[HSE06@PBE] Ba2Hf2N3F3 (space group No. 115): theoretical direct band gap = 3.565 eV
[DFT-PBEsol] Ti2Pt2GeSi (space group No. 115), +1.5% biaxial strain parallel to (001): cell parameter a = 4.218 angstrom, cell parameter along the c axis = 5.780 angstrom, density = 9.475 g/cm³, ⟨d_NN⟩ = 2.549 angstrom, d_min(Pt–first shell) = 2.534 angstrom, distance from Pt to its farthest first-shell neighbor = 2.579 angstrom
[DFT-r2SCAN] TaVC2 (space group No. 166): volume = 10.1 A^3/atom
[revTPSS] RuCoSi4 (space group R-3m) (remark: doubtful: it includes the strain energy of another functional's geometry): ΔH_f = -0.41 eV per atom
[DFT-PBE] HfZr5N6 (space group No. 12), +0.5% uniaxial deformation along [001]: distance from N to its farthest first-shell neighbor = 2.318 angstrom, mean lateral strain ε_lat = -0.125 %
[DFT-PBE] Ir11Ni (space group No. 187), -1.2% uniaxial deformation along [1-100]: volume = 14.2 A^3/atom
[PET-MAD-S 1.6 (machine-learned potential)] pyrite-type IrTe2, +1.5% uniaxial deformation along [111]: strain energy = 1.994 meV per atom, uniaxial stress (tension positive) = 1.864 GPa
[DFT-PBEsol] MnFeAs (space group No. 189), at p = 6 GPa: net magnetic moment μ = 1.39 μB/atom
[optB88-vdW] PbSnO2, 2D sheet, +1% in-plane uniaxial strain perpendicular to the shortest lattice vector: ionisation energy = 4.85 eV
[HSE06@PBE] rutile MgF2 (space group No. 136), -3.6% biaxial strain parallel to (001): theoretical direct band gap = 9.577 eV; vs experimental value: unstrained MgF2 (P42/mnm): band gap 12.0 eV
[PET-OMat-S (machine-learned potential)] Ti2TaWRu4 (space group No. 123) (remark: without LO-TO splitting): highest-frequency Γ mode without LO–TO splitting = 262 cm-1
[DFT-PBEsol] Zn5S3Se2 (space group No. 160): electron effective mass m* = 0.14 m0
[revPBE] In4Ga2As3Sb3 (space group Amm2): density of states within about 0.4 eV of the Fermi energy = 0.306 states/eV per atom
[DFT-PBEsol] K2TaNbO6 (space group No. 123), at p = 4 GPa: lowest zone-centre optic mode frequency (negative when imaginary) = -132.1 cm-1, direction-averaged optical dielectric constant = 5.933
[Buckingham (force field)] TiO2-II, +1% uniaxial deformation along [010]: strain energy = 0.688 meV per atom, uniaxial stress (tension positive) = 2.200 GPa
[DFT-HSE06] CaPbTi2O6 (space group P4mm), at 10 GPa: theoretical direct band gap = 3.876 eV
[DFT-r2SCAN] Sc2In3AlN6 (space group Pm), -1% uniaxial strain along [100]: electron effective mass m* = 0.45 m0
[DFT-r2SCAN] CaMn2B2O6 (space group No. 140): net magnetic moment μ = 0.00 μB/atom
[PBE+U] Mn7Fe4CuO16 (space group No. 21): net magnetic moment μ = 0.71 μB/atom
[revPBE] WMoS4, 2D sheet: ionisation energy = 5.71 eV
[PW91] YMnSi (space group P4/nmm): density of states within about 0.2 eV of the Fermi energy = 0.785 states/eV per atom, spin polarization near the Fermi level = -39.81 %, maximum local spin moment = 1.900 μ_B
[DFT-PBE] GaAl3As4 (space group No. 160): cell parameter a = 4.055 angstrom, cell parameter along the c axis = 39.70 angstrom, density = 3.969 g/cm³, ⟨d_NN⟩ = 2.481 angstrom
[DFT-PBE] ReTe2, 2D sheet, same cell size and shape as WTe2: density of states within about 0.2 eV of the Fermi energy = 0.814 states/eV per atom, spin polarization near the Fermi level = 65.16 %, maximum local spin moment = 0.838 μ_B
[DFT-PBE] YSc2AlN4 (space group I-4m2), -0.75% uniaxial strain along [100]: strain energy = 0.640 meV per atom, uniaxial stress (tension positive) = -2.219 GPa